- MoCo3Si2 [P4/mmm, no. 123], keeping the MoRu3Si2 lattice: PBEsol elastic constant C13 75.68 GPa, elastic constant C33 197.5 GPa, elastic constant C44 44.05 GPa, largest spin moment on one atom 0.733 μB, Poisson's ratio (Hill average) 0.302, longitudinal speed of sound in a polycrystal 4.995 km/s
- Ca3PbSe4 [P4/mmm]: r2SCAN elastic constant C13 18.46 GPa, elastic constant C33 118.3 GPa, elastic constant C44 23.93 GPa, Poisson's ratio (Hill average) 0.238, longitudinal speed of sound in a polycrystal 4.421 km/s, transverse speed of sound in a polycrystal 2.593 km/s
- Al2Se3 [I41md, no. 109]: r2SCAN elastic constant C13 11.31 GPa, elastic constant C33 47.12 GPa, elastic constant C44 20.28 GPa, Poisson's ratio (Hill average) 0.240, longitudinal speed of sound in a polycrystal 3.899 km/s, transverse speed of sound in a polycrystal 2.280 km/s
- Ac2SeTeCl2 [P-3m1]: PBEsol elastic constant C13 33.45 GPa, elastic constant C33 62.16 GPa, elastic constant C44 21.40 GPa, Poisson's ratio (Hill average) 0.374
- CdFeRh4Al2 [P4/mmm, no. 123]: r2SCAN elastic constant C13 147.7 GPa, elastic constant C33 298.4 GPa, elastic constant C44 110.4 GPa, largest spin moment on one atom 3.458 μB, Poisson's ratio (Hill average) 0.293, longitudinal speed of sound in a polycrystal 5.905 km/s
- MgB2GeN4 [I-42m, no. 121]: SG4 elastic constant C13 174.9 GPa, elastic constant C33 466.7 GPa, elastic constant C44 166.7 GPa, Poisson's ratio (Hill average) 0.259, longitudinal speed of sound in a polycrystal 10.12 km/s, transverse speed of sound in a polycrystal 5.773 km/s
- Ni3Ga [I4/mmm, no. 139]: r2SCAN elastic constant C13 193.9 GPa, elastic constant C33 230.6 GPa, elastic constant C44 130.1 GPa, Poisson's ratio (Hill average) 0.347, longitudinal speed of sound in a polycrystal 5.688 km/s, transverse speed of sound in a polycrystal 2.752 km/s
- ZnWN2 [P63/mmc]: r2SCAN elastic constant C13 130.9 GPa, elastic constant C33 514.0 GPa, elastic constant C44 65.43 GPa, Poisson's ratio (Hill average) 0.309, longitudinal speed of sound in a polycrystal 6.252 km/s, transverse speed of sound in a polycrystal 3.284 km/s